TaNdSr2O6 (space group No. 14) was studied in r²SCAN, where its electronic permittivity equals 4.11, its lowest optical vibration equals 77 cm⁻¹, its highest vibration at Γ, with the longitudinal shift equals 780 cm⁻¹, its largest principal refractive index equals 2.03 and its largest principal Born charge of Ta equals 6.93 e.

Within r²SCAN, ordered KI1.5Br0.5 (space group No. 12) is found to have an electronic permittivity of 3.28.

LiNbO3-type TiZnO3 (space group No. 161) was studied in r²SCAN, where its electronic permittivity equals 5.52, its lowest optical vibration at Γ equals 127 cm⁻¹ and its highest vibration at Γ, with the longitudinal shift equals 790 cm⁻¹.

Within r²SCAN, AgI (space group F-43m) is found to have an electronic permittivity of 4.63, a lowest optical vibration at Γ of 96 cm⁻¹, a highest vibration at Γ, with the longitudinal shift of 115 cm⁻¹ and a mean frequency of the polar vibrations of 96 cm⁻¹. When it is measured, the electronic permittivity is 4.72 (zinc blende).